First-principles data

When Pb5Sn2Te7 [Immm, #71] (Immm ordering, 29% unlike pairs) is calculated with HSE06 (remark: doubtful: it includes the strain energy of another functional's geometry), the E_rel (reference: Immm ordering, 48% unlike pairs) is -0.173 meV/atom.